SnSSe (P3m1, trigonal), (0001) biaxial strain, ε = -1.6% by r2SCANh => calculated smallest direct gap 1.529 eV